Simulation summary

| Compound | System | Method | Remark | Result |
|---|---|---|---|---|
| initially clean Ge(100)-p(2×2) (asymmetric dimers) with 0.8 O/nm² added | recoil ejection of Ge from the surface, kick along the outward normal to the Ge atom, which has 2 Ge-Ge and 1 Ge-O bonds to the surface and lies 0.07 Å below the highest atom, 1.28 nm² cell at 0 K | r2SCAN molecular dynamics | this method missed its lab check on differences between elements' cohesive energies; a weaker kick sends it skimming sideways, and might free it in the end; from the kinematics of one elastic head-on hit from behind, so not a sputtering threshold | minimum He ion energy to give the threshold recoil 30.3 eV; minimum Ne ion energy to give the threshold recoil 8.81 eV; minimum Ar ion energy to give the threshold recoil 6.55 eV; minimum Kr ion energy to give the threshold recoil 6.03 eV; minimum Xe ion energy to give the threshold recoil 6.54 eV; minimum electron energy to give the threshold recoil 170 keV |
| tetragonal rutile tin(IV) oxide | Sb_Sn, in its lowest form at each charge | r2SCAN | not checked against measurements | relaxation volume (charge +1, Fermi level at the valence band top) -2.8 Å³; relaxation volume (charge +1, Fermi level at the conduction band bottom) 5.7 Å³; slope of the formation energy with tensile biaxial strain in the (001) plane (charge +1, Fermi level at the valence band top) 46 meV/%; slope of the formation energy with tensile strain under uniaxial stress along [100] (charge +1, Fermi level at the valence band top) 9 meV/% |
| a-InGaZnO4 surface at a coverage of 6.9 OH/nm² | band of the bend of NH bonded to C and Si (mixed with the antisymmetric deformation of CH3 bonded to C; the higher in wavenumber of 2 such; one mode per cell) at the reacting site before the step O-SiH2(NHtBu)* + H2O → O-SiH2(OH)* + tBuNH2 (earlier: SiH2(NHtBu)2 binds at O-H and loses NHtBu as tBuNH2), 1.2 nm² cell | PBEsol | not checked against measurements; one small patch, and a learned potential made the glass; rough, from few k-points | infrared intensity (per cell, summed over both in-plane directions) 6.7 km/mol |
| dication [Ce(SO4)(H2O)7]²⁺ in water | tricapped trigonal prismatic, singlet, ligand bound by 2 sulfuryl O; ligand, in any protonation state: sulfate | ωB97M-V/SMD//B3LYP-D4 with no outer waters | - | intrinsic atomic orbital charge on Ce 1.45 e; intrinsic atomic orbital charge on the SO4 ligand -1.10 e; mean intrinsic atomic orbital charge per water ligand 0.24 e; intrinsic atomic orbital charge on the most positive H 0.441 e |
| the reaction NiCp(NO)* → Ni(NO)* + (Cp)* on Al-terminated NiAl(100) | - | harmonic transition-state theory on r2SCAN+rVV10//rev-vdW-DF2 | the same calculation in rev-vdW-DF2 missed its lab check on barriers; it probably has a faster way to split; no saddle, and the path may rise further | log10 of the backward rate constant in s⁻¹ (300 °C, per site at unit coverages) 7.1; log10 of the reaction probability per collision from the gas (300 °C) 0.0 |
| Ge_i in amorphous Cu50Zr50 | relaxed from the largest voids, mean over sites | r2SCAN | not checked against measurements; a learned potential made the glass; other atoms move most in some hops | solution energy at the easiest hop's saddle (against bulk Ge) -0.24 eV |
| gaseous Cu(MeCp)2 | name: bis(methylcyclopentadienyl)copper | ωB97M-V without VV10//ωB97X-D3(BJ) | - | dipole moment 0.69 D |
| amorphous oxide of In and Zn in the atomic ratio 1:2 | O atom (bonded to 1 In and 3 Zn; 2.54 Å from the defect) at an O vacancy holding one H (charge -1; as H on metal; the missing O was bonded to 4 Zn; nearest metals Zn at 1.6 Å, Zn at 1.6 Å, Zn at 1.8 Å, Zn at 2.1 Å and Zn at 3.3 Å) | r2SCAN | not checked against measurements; a learned potential made the glass; it may ionize in a larger cell; metals trap two of the electrons, and in HSE06 such forms are almost never as stable as charge +1; without the cell's charged background, about 0.2 eV higher per unit of positive charge; with the core hole its sign may differ | initial-state O 1s binding-energy shift (relative to its element's mean in the defect-free film) -0.29 eV; initial-state O 1s binding-energy shift (relative to the same atom without the defect) 0.03 eV |
| polar Pca2₁ Hf0.5Zr0.5O2 containing Ba on 3.12% of cation sites together with compensating O-site vacancies on 1.56% of O sites | (001) film at -1% biaxial strain, one quasi-random Zr16Hf15BaO63 cell, lowest unconstrained path found for polarization reversal in 32 formula units | HSE06 on r2SCAN+rVV10 geometries | not checked against measurements | switching barrier 35.0 meV per formula unit |
| otherwise H-terminated Si(001)-2×1 | gain peak (mostly the Si-H stretch of SiH2 bonded to Cl and Ge) in the infrared difference spectrum (after less before, reacting groups only, field normal to the surface, 20 cm-1 line width) of the step SiH2Cl2(g) → SiH2Cl* + Cl* (at neighbouring atoms of two dimers in one row (bare Ge and bare Ge)), 2.4 nm² cell | r2SCAN+rVV10 | not checked against measurements; the product may have lower forms | infrared intensity gained (per cell, as that of one line of the same height) 20 km/mol |
| amorphous oxide of In and Zn in the atomic ratio 1:5 | O atom (bonded to 1 In and 3 Zn; 2.60 Å from the defect) at an O vacancy holding two H (charge +2; as one H on metal and a hydroxyl; the missing O was bonded to 2 In and 2 Zn; nearest metals Zn at 1.8 Å, In at 2.4 Å, In at 2.4 Å, Zn at 2.8 Å and Zn at 3.6 Å) | r2SCAN | such values missed their lab check; a learned potential made the glass | quadrupole coupling C_Q of ¹⁷O 2.38 MHz; field-gradient asymmetry η 0.56 |
| Si vacancy with added H near the interface of HfO2/SiO2 on Si(001) | 3.0 Å into the Si from interface 1, the upper (001) face of Si against SiO2 | HISS | one site in one model; shallow levels aren't counted | stable charge with the Fermi level at the VBM of Si 1 e; stable charge with the Fermi level at the CBM of Si -1 e |